DFT results

At the DFT (r2SCAN) level, Y5In4Ga (space group P4/mmm) shows an Im ε_inter at ħω = 3 eV of 12 and an Im ε_inter at ħω = 5 eV of 5.7.
At the DFT (r2SCAN) level, CuPdSrZn (space group R3m, no. 160) shows an energy width ΔE of the hyperbolic window of 0.00 eV and a mean interband ε″ (800–2500 nm) of 27.
According to r²SCAN+rVV10, CuC2O2N2H10Cl2 (space group P-1, no. 2) has a hole mass 4° off the a-axis of 1.6 m_e and a hole effective mass at 5° from the b axis of 20 m_e.
At the DFT (r2SCAN) level, Ga2RhRu (space group P4/mmm, no. 123) shows a bulk elastic modulus of 221 GPa.
At the DFT (r2SCAN) level, Ca2Ga3Ru (space group P6_3/mmc, no. 194) shows an Im ε_inter at ħω = 0.5 eV of 68, an Im ε_inter at ħω = 0.75 eV of 47, an Im ε_inter at ħω = 1 eV of 21, an Im ε_inter at ħω = 1.25 eV of 15, an Im ε_inter at ħω = 1.5 eV of 14 and an Im ε_inter at ħω = 2 eV of 21.
According to DFT (r2SCAN), AgBSe2 (space group P21) has a conduction-band density-of-states effective mass of 1.4 m_e, an effective density of states in the conduction band at 300 K of 4.1e+19 cm^-3, an energy separation between the two lowest conduction bands of 1.65 eV, a m_h of 0.63 m_e, a density of states effective mass of holes of 1.0 m_e and an effective density of states for holes at T = 300 K of 2.5e+19 cm^-3.
According to DFT (r2SCAN), FeN3NpRb (space group P-1, no. 2) has a conduction-band density-of-states effective mass of 4.8 m_e, an effective density of states in the conduction band at 300 K of 2.7e+20 cm^-3, a ΔE to next CB (same spin) of 0.02 eV, a m_h of 3.1 m_e, a density of states effective mass of holes of 4.4 m_e and an effective density of states for holes at T = 300 K of 2.3e+20 cm^-3.
According to DFT (r2SCAN), Ga6HfNb (space group P4/mmm, no. 123) has a free-carrier plasma energy without interband screening of 3.45 eV, a smallest principal value of unscreened ħω_p of 3.06 eV, a position of the lowest plasmon resonance of 15.71 eV, a solar absorptance of an opaque sample of 46 %, a VLT (10 nm film) of 14 % and an energy width ΔE of the hyperbolic window of 0.00 eV.
At the DFT (r2SCAN) level, CoZr (space group Pnma, no. 62) shows a plasma frequency ω_p of 2.58 eV, an rms Fermi velocity ⟨v_F²⟩^(1/2) of 3.06 ×10⁵ m/s, a ρλ of 24.1 ×10⁻¹⁶ Ω m², a minimum plasma frequency of 2.40 eV, a max. plasma freq. of 2.74 eV and a best-axis ρλ of 22.1 ×10⁻¹⁶ Ω m².
According to r²SCAN+rVV10, CsGeSe5Ta (space group P-1, no. 2) has a closest Ge–Se contact distance of 2.33 Å, a closest Ta–Se contact distance of 2.45 Å and a closest Cs–Se contact distance of 3.62 Å.
At the DFT (r2SCAN) level, Pd5Zn2As (space group Pbam) shows a ΔE_f of -0.48 eV/atom.
According to r²SCAN+rVV10, InLaSb2 (space group P4/mmm, no. 123) has a plasma frequency ω_p of 6.91 eV, an rms Fermi velocity ⟨v_F²⟩^(1/2) of 9.74 ×10⁵ m/s, a ρλ of 10.6 ×10⁻¹⁶ Ω m², a minimum plasma frequency of 5.37 eV, a max. plasma freq. of 7.56 eV and a best-axis ρλ of 8.98 ×10⁻¹⁶ Ω m².